Computed values

We ran ωB97M-V//ωB97X-D3(BJ) on the reactant-side complex on the gas-phase abstraction pathway from Al(C₂H₅)₃ + Cl to Al(CH₃CH)(C₂H₅)₂ + HCl (calculated as a doublet) (remark: not checked against measurements) and found that its relative enthalpy at 298 K (vs. separated reactants) is -238.1 kJ mol⁻¹. When a surface Hf atom (bonded to 6 O and H; 1.2 Å below the adsorbate-free surface's top heavy atom) beside intact adsorbed Si2H6 on clean (001)-oriented monoclinic HfO₂ surface (θ = 0.95 nm⁻²) is calculated with r2SCAN+rVV10 (remark: the surface is metastable, as it has a lower form; at best metastable, as a reacted form is lower; a bond of the surface opens), the d_min(Hf–O) is 1.99 Å, the maximum Hf–O bond length is 2.28 Å and the hafnium–hydrogen bond length is 2.19 Å. When an O atom (bonded to 1 Ga and 2 Zn; to 2 Ga and 2 Zn without the defect; 2.51 Å from the defect) at an O vacancy with one H 3.0 Å away (charge -1; as H on metal; the missing O was bonded to 2 Ga and 2 Zn; the metals nearest to the vacant site are Ga at 1.1 Å, Ga at 1.7 Å, Zn at 2.5 Å, Ga at 3.2 Å and Zn at 3.4 Å) in non-crystalline Ga-Zn oxide of metal composition Ga:Zn = 2:1 is calculated with LAK on r2SCAN geometries (remark: such values missed their lab check; a learned potential made the glass; metals trap two of the electrons; includes a lasting rearrangement of the glass), the ¹⁷O C_Q is 4.26 MHz. We ran DD-r2SCAN on Al on Si's site next to a vacancy of O in α-quartz SiO2 (space group P3221) (net spin 0 μB at charge +1 and 1 μB at charge 0, in a metastable form at charge 0) (remark: one charge is never the lowest (negative U); one vibration describes it poorly; such barriers missed their lab check, and real ones can be far lower) and found that its Marcus electron-capture barrier, q = +1 is 0.14 eV. We ran r²SCAN on interstitial H in amorphous In-Si oxide (In:Si = 5:1) (charge -1, as a hydroxyl whose O is bonded to In at 2.10 Å, In at 2.11 Å, with the next O 2.57 Å from H) (remark: a learned potential made the glass; this method's wavenumbers just missed their lab check) and found that its O-H stretching vibration wavenumber without anharmonic correction is 3296 1/cm, its r(O–H) is 0.982 Å and its net atomic charge of H from Bader analysis is 0.51 e. When ZnEt2 adsorbed on hydroxylated rutile SnO2(110), with 4.7 terminal OH and 4.7 bridging OH per nm² (adsorbed as the whole molecule, 0.78 per square nanometre) is calculated with RPBE-D3//r2SCAN+rVV10 (remark: not checked against measurements; the gap nearly closes, so it's sensitive to the cell and method; depends on the slab's thickness; at best metastable, as a reacted form is lower in r2SCAN+rVV10), the adsorption energy E_ads (negative = exothermic) is -0.61 eV. When the reaction Ru(Me-amd)2(CO)2* → Ru(Me-amd)2(CO)* + CO* on Ru(10-15) precovered with 5.9 CO per nm² (1.69 nm² cell, Me-amd: N,N'-dimethylacetamidinate) is calculated with rev-vdW-DF2 (remark: this method missed its lab check on clean surfaces' barriers; the saddle has no imaginary mode on a rigid slab), the reaction barrier measured from the adsorbed reactant is 0.50 eV and the ΔEa,app (covered − clean), with gas-phase reference states is 0.53 eV. We ran PBEsol on sphalerite-structure AlN:(In,Gd) with 12.5 at.% In and 12.5 at.% Gd relative to all cations (fully relaxed, single Al₃₆In₆Gd₆N₄₈ SQS) (remark: not checked against measurements) and found that its energy above the wurtzite phase is 49.5 meV per formula unit. When the post-reactive complex for PtF₆ + SiH₂Cl₂ → PtClF₅ + SiH₂ClF (ligand exchange, gas phase) (triplet electronic state) is calculated with ωB97M-V//ωB97X-D3(BJ) (remark: not checked against measurements; strong spin-orbit coupling is left out), the relative enthalpy at 298 K (vs. separated reactants) is -188.7 kJ mol⁻¹. We ran HSE06 on an As vacancy complexed with 2 F near the Al₂O₃/As-terminated GaAs(001) heterointerface (0.7 Å deep in GaAs, interface 1, top As-terminated GaAs(001)/Al₂O₃ interface) (remark: one site in one model; this method missed its lab check) and found that its a_iso (75As, atom with the most spin, q = 0) is -23.0 MHz. When the sixth transition state in the aqueous cleavage of the Si-N bond of Si(NH2)F2-N(SiH3)2 (a cluster model of silicon nitride) by H2PO4⁻ (3 further explicit waters, etchant at 1 mol/L, associative path; at this point: Si-N breaks) is calculated with B3LYP-D4/C-PCM, the Si–N distance to the leaving group is 2.673 Å and the imaginary-mode frequency νi (magnitude) is 58 1/cm. When thermal ALD of W on W(110) from W(CH3)6, then O3 (doses: 10 Pa for 2 s then 100 Pa for 10 s, with 5 s purges) is calculated with a mean-field microkinetic model on RPBE//rev-vdW-DF2 (worse than guessing on published processes) (remark: this model missed its lab check; the growth of metal is probably false, as such processes give oxides; the model has no sink for the precursor's carbon, so any that stays limits growth; saturation is unsure, as dense layers rebuild the surface; no growth of W, with solid W17O47 favoured; that may be false, as this functional puts deposition too far uphill), the net W growth per cycle at 400 °C is 0.00 atoms/nm². We ran rev-vdW-DF2 on r2SCAN+rVV10 geometries on the reaction Si-Si + HBr → Si-Br + H-Si of one molecule with one Si-Si bond in Si₄₀O₇₀ model of amorphous SiOₓ with x = 1.75 (at one 2.32 Å Si–Si bond selected for a low-lying TS, attacked centre linked to 3 O and 1 Si, leaving centre to 3 O and 1 Si with its back bonds at 104°, 114° and 115° to that bond) (remark: the same calculation in r2SCAN+rVV10 missed its lab check on reaction energies; the glass is a bond-switching model; other bonds change too) and found that its energy of the product minus that of the free molecule plus the empty glass is 0.22 eV. We ran DD-r2SCAN on Tc at the Si position (Tc_Si) in β-silicon nitride (N↑ − N↓ equivalent to 1 μB at q = -2 and 0 μB at q = -3, higher-lying local minimum at q = -2) (remark: one charge is never the lowest (negative U)) and found that its (2−/3−) defect level above the top of the valence band is 4.01 eV and its (2−/3−) defect level below the bottom of the conduction band is 2.94 eV. We ran r²SCAN on CuAl2 (space group I4/mcm) (C16 structure, in tension along [100], other stresses relaxed) and found that its E_strain at tensile strain ε = 1% is 0.8 meV per atom, its E_strain at tensile strain ε = 2.5% is 4.7 meV per atom, its E_strain at tensile strain ε = 5% is 17.1 meV per atom, its E_strain at tensile strain ε = 7.5% is 37.1 meV per atom, its E_strain at tensile strain ε = 8.1% is 43.1 meV per atom and its E_strain at tensile strain ε = 8.8% is 49.3 meV per atom. When C₂H₄ adsorption on clean P4_2/mnm TiO₂(110) (adsorbed as the whole molecule, 0.87 per square nanometre) is calculated with r2SCAN+rVV10 (remark: depends on the slab's thickness), the adsorption energy E_ads (negative = exothermic) is -0.62 eV. We ran r2SCAN+rVV10 on O-deficient, Al-doped monoclinic ZrO₂ (P21/c), 12.5% of cation sites holding Al and 3.12% of O sites empty for charge neutrality (lattice-matched to the polar phase's (001) plane under +2% biaxial strain, own minimum-energy orientation, cation disorder from a single Zr₂₈Al₄O₆₂ SQS) and found that its effective number of nearest neighbors of Al is 5.3, its average bond distance of Al to its bonded neighbors is 1.908 Å, its effective number of nearest neighbors of Zr is 6.4, its average bond distance of Zr to its bonded neighbors is 2.127 Å, its effective number of nearest neighbors of O is 3.2 and its average bond distance of O to its bonded neighbors is 2.094 Å. We ran HSE06 on Nb at the Zr position paired with Sc at the Zr position (Nb_Zr–Sc_Zr) in monoclinic zirconium dioxide (charge +1, spin 1/2, about C1 symmetry, nucleus: Nb with 7 O at 1.87 to 2.32 Å, part of the defect, 4.27 Å from the atom with the most spin) (remark: not checked against measurements; a lower, rearranged state exists) and found that its ⁹³Nb quadrupole coupling constant e²Qq/h is -60.8 MHz and its EFG asymmetry (Vxx − Vyy)/Vzz is 0.22. We ran r²SCAN on amorphous Si₂N₂O with one added Mn atom (charge state +1, averaged over the lowest-energy site in each cell) (remark: a learned potential made the glass; the guest binds to a flaw of the glass in some cells) and found that its atoms-in-molecules (AIM) charge on Mn is 1.25 e and its net spin magnetization is 4 Bohr magnetons. We ran HSE06 on r2SCAN geometries on Zr-doped Zn₂SnO₄ (P₄₁₂₂), 12.5% Zr_Sn, 1.5×10²¹ cm⁻³ (periodic dopants in charge state q = 0, undoped lattice parameters from r2SCAN, w/o SOC) (remark: not checked against measurements) and found that its v_doped/v_undoped (conduction band velocity, supercell folding corrected, at the filling level for one electron per dopant) is 1, its unfolded conduction-band spectral weight at the Fermi level expected for one electron per dopant is 94 %, its Zr contribution to the conduction band at the energy reached by filling it with one electron per dopant is 0.8 % and its replaced-atom character of the undoped conduction band at the energy corresponding to a filling of one electron per dopant is 3.0 %. We ran optB86b-vdW on r2SCAN geometries on vacancy-mediated migration of W in purple gold (AuAl₂) (space group #225) (on the Al sublattice, in a pair with one Al vacancy) (remark: the same calculation in r2SCAN missed its lab check) and found that its diffusion activation energy at constant vacancy concentration is 1.24 eV. When an O atom (bonded to 2 In and 2 Zn; 3.64 Å from the defect) at interstitial H (charge -1; as a hydroxyl; nearest metals Zn at 2.2 Å, Zn at 2.2 Å, Zn at 2.6 Å, In at 2.7 Å and In at 2.9 Å) in non-crystalline In-Zn oxide of metal composition In:Zn = 1:2 is calculated with HSE06 on r2SCAN geometries (remark: such values missed their lab check; a learned potential made the glass; it may ionize in a larger cell; metals trap two of the electrons, and in HSE06 such forms are almost never as stable as charge +1), the ¹⁷O C_Q is 2.94 MHz. When a single Co adatom on Ta(110) with Mg in a quarter of its top layer is calculated with transition-state theory on RPBE with r2SCAN+rVV10's prefactor (remark: not checked against measurements; functionals disagree on its spin; the added element's arrangement is assumed), the single-path hopping rate in the most favorable direction at 25 °C is 5.7e-12 s⁻¹, the single-path hopping rate in the most favorable direction at 100 °C is 3.7e-07 s⁻¹, the single-path hopping rate in the most favorable direction at 250 °C is 0.12 s⁻¹ and the single-path hopping rate in the most favorable direction at 400 °C is 130 s⁻¹. When a single O atom inserted into amorphous TaB₂ (mean of the supercells, without zero-point correction) is calculated with PBEsol on rescaled r2SCAN geometries (remark: not checked against measurements; a saddle's energy may be too low, if the glass itself settled; a most stable site has a host atom moved to another place, and a lower one may have been missed; one hop may have a higher saddle; an unconverged hop may be higher; for H in metallic glasses such barriers are mostly above the measured ones; a learned potential made the glass), the activation energy for diffusion is 3.02 eV.